Calculated properties

According to RPBE on r²SCAN geometries, rhodium-site niobium in AlRh [#221] has a magnetic moment of Nb of 0 μB.